DFT results

With HISS, we obtain for Te substituting for O (Te_O) in baddeleyite-type HfO₂ (O site in a shell of 4 Hf, mean radius 2.20 Å, charge states +4 and +3 with net moments of 0 μB and 1 μB respectively) (remark: it has rearranged away from the named sites; one charge is never the lowest (negative U); an unsure charge correction) a ΔQ (+4/+3) of 3.88 amu^½ Å and a maximum atomic displacement between charge states +4 and +3 of 0.26 Å.